Calculated properties

We ran LDA on monoclinic AsSe₂ (space group C2, monoclinic) and found that its m_e* is 0.95 m_e. When rhombohedral K₂Na₂HgAs₂ (space group R3̄m, rhombohedral) is calculated with HSE03, the m_e* is 0.24 m_e. We ran r2SCAN+D3(BJ)-ATM on an atomically thin sheet of orthorhombic ZrSSe (space group Pmn2₁, orthorhombic) (N = 5 layers) and found that its m_e* is 0.72 m_e. We ran GGA-PBEsol on triclinic AlGa₃Se₂S₂Te₂ (space group P1, triclinic) (remark: doubtful) and found that its m_e* is 0.34 m_e. When monoclinic ScGaAl₈N₁₀ (space group Cm, monoclinic) is calculated with r²SCAN, the m_e* is 0.48 m_e. We ran optB86b-vdW on orthorhombic KPbF₂Br (space group Cmcm, orthorhombic) and found that its m_e* is 0.93 m_e. We ran HSE on trigonal GaSiO₃ (space group P3̄1m, trigonal) and found that its m_e* is 0.40 m_e. We ran BEEF-vdW on Cd4HgTe5 (space group I-4m2) and found that its m_e* is 0.04 m_e. We ran r²SCAN on monoclinic CaLi₄As₂ (space group C2/m, monoclinic) (remark: doubtful) and found that its m_e* is 0.41 m_e. We ran MS1 on tetragonal ZnAl₂Se₂S₂ (space group P4̄2m, tetragonal) and found that its m_e* is 0.25 m_e. We ran LDA on orthorhombic Cs₄Na₂Li₂TeSe₃ (space group Fmm2, orthorhombic) and found that its m_e* is 0.23 m_e. When monoclinic Ba₈Pd₄Te₃S (space group C2/m, monoclinic) is calculated with r²SCAN, the m_e* is 0.61 m_e. When Li4SnPbS4Se2 (space group Cm) is calculated with GGA-PBEsol, the m_e* is 0.67 m_e. We ran GGA-PBEsol on trigonal BaRhO₆I (space group P312, trigonal) (remark: doubtful) and found that its m_e* is 1.24 m_e. We ran rVV10 on an atomically thin sheet of rhombohedral SrBi₂O₄ (space group R3̄m, rhombohedral) (N = 2 layers) and found that its m_e* is 1.84 m_e. We ran GGA-PBEsol on monoclinic ordered Na₀.₂₅Li₀.₇₅N₃ (space group C2/m, monoclinic) (remark: doubtful: the cell isn't fully relaxed) and found that its m_e* is 1.22 m_e. When tetragonal KLi₂F₃ (space group I4/mmm, tetragonal) is calculated with r²SCAN, the m_e* is 0.62 m_e. We ran r²SCAN on monoclinic SrMgC₄ (space group C2/m, monoclinic) and found that its m_e* is 0.47 m_e. When trigonal KMgSbCl₆ (space group P312, trigonal) is calculated with GGA-PBEsol, the m_e* is 1.22 m_e. When orthorhombic YSO (space group Cmce, orthorhombic) is calculated with LDA, the m_e* is 0.50 m_e. We ran GGA-PBEsol on monoclinic Li₂Pb₂S₃ (space group C2/m, monoclinic) and found that its m_e* is 0.25 m_e. We ran MGGAC on orthorhombic LiMgInO₃ (space group Imm2, orthorhombic) and found that its m_e* is 0.34 m_e. When tetragonal BeAg₂SiSe₄ (space group I4̄, tetragonal) is calculated with HSE, the m_e* is 0.17 m_e. We ran r2SCAN+rVV10 on Hf4TiSSe9 (space group Cm) (remark: doubtful) and found that its m_e* is 0.62 m_e. We ran EV93 on monoclinic Cs₅F₄Cl (space group C2/m, monoclinic) and found that its m_e* is 0.46 m_e. When monoclinic Lu₂Zr₂O₇ (space group C2/m, monoclinic) is calculated with r2SCAN+D3(BJ)-ATM, the m_e* is 0.50 m_e. We ran LDA+U on monoclinic Ni₂PtF₈ (space group C2/m, monoclinic) (remark: not the ground state; doubtful) and found that its m_e* is 2.01 m_e. We ran GGA-PBEsol on cubic BaRa₃F₈ (space group Pm3̄m, cubic) and found that its m_e* is 0.43 m_e. When tetragonal AgHg₂InS₄ (space group I4̄2m, tetragonal) is calculated with r²SCAN (remark: doubtful: the gap is so narrow that the bands may be inverted), the m_e* is 0.05 m_e. When trigonal CsCaSbBr₆ (space group P312, trigonal) is calculated with r2SCAN+SOC, the m_e* is 1.46 m_e. When monoclinic Be₂ZnHgS₄ (space group Pm, monoclinic) is calculated with sX-LDA, the m_e* is 0.28 m_e. When monoclinic Ag₂ZnSnO₄ (space group Pc, monoclinic) is calculated with r²SCAN (remark: doubtful: the gap is so narrow that the bands may be inverted), the m_e* is 0.22 m_e.